Simulation summary

crystal, space group, method, result
C6H16Br4Cu2N2, No. 14, r2SCAN+rVV10, ∂Eg/∂p 97.1 meV/GPa; calculated derivative of the band gap with respect to ln V -2.10 eV; calculated hydrostatic deformation potential of the lowest direct gap (dE/d ln V) -2.15 eV; B 21.7 GPa
Y3SI7, No. 156, r2SCAN+rVV10, Vzz(Y) -2.17 ×10²¹ V/m²; asymmetry parameter of the electric field gradient at Y 0.22; Vzz(S) -0.023 ×10²¹ V/m²; asymmetry parameter of the electric field gradient at S 0.00; magnitude of e²qQ/h at the S site 0.039 MHz; maximum sulfur nuclear quadrupole resonance (NQR) frequency 0.020 MHz
CaPt2SnSi, P4/nmm, r2SCAN, imaginary dielectric function ε2 (interband only) at 3 eV 5.8; imaginary dielectric function ε2 (interband only) at 5 eV 7.4
Ta4SiC2, Cmcm, r2SCAN, bulk modulus B 265 GPa